optB88-vdW//r2SCAN+rVV10 run on non-crystalline SiO2 with 4.1 surface OH groups per square nanometer, reaction nPrCOOH → C4H7O2* + H* (by O-H scission, opening one of the surface's Si-O bonds; nPrCOOH = butanoic acid), 1.45 nm² cell (remark: r2SCAN+rVV10 missed its lab check on barriers; one patch of a glass that a learned potential made; the slab has a lower form) finished: transition-state energy relative to the adsorbed state = 1.33 eV, E_TS relative to the separated reactants = -0.16 eV
DFT-PBEsol run on WC-type tantalum mononitride, Be replacing Ta (remark: not checked against measurements) finished: relaxation volume = -3.0 Å^3, local magnetic moment on the solute atom = 0.0 Bohr magnetons, defect-induced change in total magnetic moment = 0.0 Bohr magnetons, dE_f/dε for biaxial strain in the (001) plane, tension positive = 121 meV/%, slope of defect formation energy vs. axial tensile strain, uniaxial stress in the [100] direction = 43 meV/%
RPBE//rev-vdW-DF2 run on CH3C(O)CHC(C)O(ads) on CoSi2(111) with Si termination (remark: the same calculation in rev-vdW-DF2 missed its lab check; the surface itself rearranges) finished: ΔE_form with CH4, H2O and H2 gases as the energy reference = 7.15 eV
HSE06-D3(BJ) on r2SCAN+rVV10 geometries run on antiparallel bilayer PtSe2 with AbC AcB stacking, under a vertical pressure of 8 GPa, sites lettered from the bottom, anions in capitals (remark: not checked against measurements) finished: electrostatic potential jump from the vacuum below to the vacuum above = 172.3 mV
optB88-vdW//r2SCAN+rVV10 run on amorphous MoO3 with 4.1 OH per nm² (a model of molybdenum's native oxide), inhibitor layer of (dimethylamino)trimethylsilane (bound by SiMe3(NMe2) + H* → SiC3H9* + C2H7N), 1.46 nm² cell (remark: r2SCAN+rVV10 missed its lab check on layers' densities and losses; one patch of a glass that a learned potential made) finished: θ_sat, until sites run out or further molecules gain over 0.6 eV less than the first = 2.7 molecules per nm²
binary-encounter-Bethe (BEB) theory on Hartree-Fock orbitals with an ωB97M-V threshold run on gaseous W(O)H, name: hydridooxotungsten (remark: not checked against measurements; Hartree-Fock's electronic state may differ from DFT's) finished: electron-impact ionization rate constant (Maxwellian EEDF, T_e = 2 eV) = 2.7e-16 m³/s, electron-impact ionization rate constant (Maxwellian EEDF, T_e = 3 eV) = 1.9e-15 m³/s, electron-impact ionization rate constant (Maxwellian EEDF, T_e = 5 eV) = 1.1e-14 m³/s, electron-impact ionization rate constant (Maxwellian EEDF, T_e = 10 eV) = 5.1e-14 m³/s
B2GP-PLYP-D3(BJ)//ωB97X-D3(BJ) run on the gas-phase ion-pair formation e⁻ + Co(CO)2(NO)(N2) → Co(CO)2(NO)⁻ + N2⁺ + e⁻ (remark: not checked against measurements) finished: thermodynamic threshold (T = 0 K) = 14.58 eV
dielectric-dependent range-separated hybrid r2SCAN run on single F atom adsorbed on a suspended h-BN monolayer (remark: depends on the cell's size; such values missed their lab check) finished: donor level (+1/0) above E_v = 0.20 eV, (+1/0) transition level referenced to vacuum = -7.65 eV
PBEsol ΔSCF on r2SCAN+rVV10 geometries run on clean AlN(10-10) surface, Cl atom (in Cl3Si; bonded to Si, and to Al of the surface) of reacted SiCl4 (split into Cl3Si (on Al and N) and Cl (on Al)), coverage 1.08 per nm² (remark: not checked against measurements; other products may be lower) finished: Cl 2p3/2 core-level shift with respect to Si-bound Cl in gaseous SiCl4 = -1.25 eV
HISS run on threefold-coordinated Ga with a dangling bond, bonded to two As and one O, near the interface of Al2O3 on the cation-terminated In0.5Ga0.5As(001) surface, 0.5 Å into the In0.5Ga0.5As from interface 2, the lower cation-terminated (001) face of In0.5Ga0.5As against Al2O3, total charge +1, reaction: Ga-H + H on an anion → bare Ga + H2 (remark: one path at one site in one model; not checked against measurements) finished: energy of the reaction's starting state measured from an isolated uncharged dangling bond, H2 in vacuum and a hole at the In0.5Ga0.5As valence-band top = -2.08 eV, E_saddle w.r.t. isolated dangling bond (q = 0) + H2(g) + hole at the In0.5Ga0.5As VB edge = -1.02 eV, FS energy vs. bare neutral DB, H2(g) and a hole at the In0.5Ga0.5As VB edge = -1.36 eV
DFT (r2SCAN) run on amorphous In-Ga-O with In:Ga = 1:2, O atom (bonded to 3 Ga at 1.85 to 1.94 Å), defect-free, quenched sample 1 (remark: such values missed their lab check; a learned potential made the glass) finished: ¹⁷O QCC (C_Q) = 6.45 MHz, EFG asymmetry parameter η = 0.33
r2SCAN+rVV10 run on amorphous Si36N22C28H54 (SiCN:H, [H] = 39 at.%), reaction Si-C + CH3OH → Si-OCH3 + H-C of one molecule with one Si-C bond, at one 1.89 Å bond picked as typical, with the attacked Si bonded to 3 N and 1 C, and the leaving C to 2 H and 2 Si at angles of 107°, 110° and 115° to the bond, at the transition state (remark: the glass is a bond-switching model) finished: Bader charge on Si at the site of attack = 2.99 e, net Bader charge on the departing C = -1.25 e, atoms-in-molecules (AIM) net charge of the molecule's oxygen = -1.30 e, Bader charge on the transferred H atom = 0.46 e
r2SCAN + Boltzmann transport with a constant mean free path run on LaPdTl (P-62m, no. 189), r2SCAN structure (remark: this method missed its lab check; so anisotropic that a polycrystal's value can lie far from the mean) finished: apparent carrier density 1/(e·abs(⟨R_H⟩)) at 295 K = 1.27 ×10²² cm⁻³, Hall mobility per nm of mean free path at 295 K = 2.60 cm2/V·s
optB88-vdW//rev-vdW-DF2 run on the reaction AlCl* → Al* + Cl* on Rh(111) (remark: this method puts whole depositions too far uphill) finished: reaction energy E_rxn, non-interacting separate adsorbates = 0.60 eV
ωB97X-D3(BJ) run on vapor-phase conversion of SiCl4 and AlH3 into SiHCl3 and AlH2Cl by exchange of ligands finished: ΔS_r(T = 298 K, P = 1 bar) = 28.7 J/(mol K), ΔZPE_rxn = 7.7 kJ mol⁻¹
LAK on r2SCAN geometries run on amorphous phase of In-Ga-Zn-O with 1:1:2 cation stoichiometry, O atom (bonded to 2 In and 2 Zn; 2.92 Å from the defect) at interstitial H (charge -1; as a hydroxyl; nearest metals Zn at 2.5 Å, Zn at 2.5 Å, Zn at 2.6 Å, Ga at 2.7 Å and In at 2.8 Å) (remark: such values missed their lab check; a learned potential made the glass; metals trap two of the electrons, and in HSE06 such forms are almost never as stable as charge +1; includes a lasting rearrangement of the glass) finished: ¹⁷O QCC (C_Q) = 3.71 MHz
transition-state theory on HSE06-D3(BJ)//r2SCAN+rVV10 run on β-Si3N4 (0001) slab with 6.0 surface NH2 and 6.0 surface NH per square nanometer, etch step (*N)2SiF2 + NH3(g) → (*N)SiF2(NH2) + *NH (NH3 breaking the Si-N back bond; once the site has reacted with 1 HF; the site also has a dative bond to *NH2), 1.50 nm² cell (remark: r2SCAN+rVV10 missed its lab check on barriers) finished: log10 r (r in s⁻¹ per free site) from the gas phase at 1 Torr, 25 °C = -17.2, log10 r (r in s⁻¹ per free site) from the gas phase at 1 Torr, 250 °C = -9.2, log10 r (r in s⁻¹ per free site) from the gas phase at 1 Torr, 600 °C = -4.8, lg(k/s⁻¹) at 25 °C, reactant already adsorbed = -13.6, lg(k/s⁻¹) at 250 °C, reactant already adsorbed = -3.0, lg(k/s⁻¹) at 600 °C, reactant already adsorbed = 2.6
DFT-PBEsol run on a stack of amorphous Al2O3 between Mo(110) electrodes with 6.2 more O per nm², interface 2 (remark: one small model of the interface; the same calculation in HSE06 failed its lab check) finished: electron Schottky barrier height at the metal/oxide interface = 0.95 eV
r2SCAN+rVV10 run on wurtzite Al0.75Sc0.25N with Zr on 6.25% of the cation sites and compensating vacancies on 2.08% of the cation sites, stress-free, one quasi-random Al32Sc12Zr3N48 cell, lowest unconstrained path found for polarization reversal in 48 formula units finished: V/N_cation at the transition state = 22.93 Å^3, transition-state c/a ratio = 1.461, calculated E_gap (at the transition state) = 2.71 eV
r2SCAN ΔSCF on r2SCAN+rVV10 geometries run on bare bixbyite In2O3(111), surface In atom (bonded to 5 O, and to N of the adsorbate; 0.7 Å below the adsorbate-free surface's top heavy atom; one of 2 alike) beside the adsorbed product of the step SiMe3(NMe2) → SiMe3* + NMe2*, coverage 0.56 per nm² (remark: its lab check passed, but had no case like this; its calibration, in a metal, may not carry over; the product may have lower forms) finished: In 3d5/2 core-level binding energy (CLBE, from the surface's pre-adsorption vacuum level, aligned to one measured peak) = 449.08 eV
PBEsol on rescaled r2SCAN geometries run on Ni3Si (Pm-3m), neutral Ni vacancy, removed Ni referred to the pure element (remark: not checked against measurements) finished: formation energy E_f = 1.72 eV
DFT (r2SCAN) run on low-density non-crystalline InGaZnO4 (mass density 4.75 g/cm³), O atom (bonded to 1 Ga and 2 Zn; 2.88 Å from the defect) at an O vacancy holding one H (charge +1; as H on metal; the missing O was bonded to 2 In and 1 Ga; nearest metals Ga at 1.7 Å, In at 2.0 Å, In at 2.4 Å, Ga at 3.3 Å and Zn at 3.8 Å) (remark: such values missed their lab check; a learned potential made the glass) finished: ¹⁷O QCC (C_Q) = 4.55 MHz, EFG asymmetry parameter η = 0.81
DD-r2SCAN run on α-Al2O3 (R-3c), interstitial Pt, in its lowest form at each charge (remark: not checked against measurements) finished: donor level (+1/0) above E_v = 5.27 eV, dε(+1/0)/dP, referenced to the VBM = 19 meV/GPa, d(E_C − E_T)/dp, +1/0 level = 32 meV/GPa
DFT (r2SCAN) run on baddeleyite-type hafnium dioxide, Li replacing Hf, net spin 1 μB at charge -2 and 0 μB at charge -3 (remark: one charge is never the lowest (negative U)) finished: mass-weighted displacement ΔQ between charge states -2 and -3 = 2.69 amu^½ Å, maximum atomic displacement between charge states -2 and -3 = 0.20 Å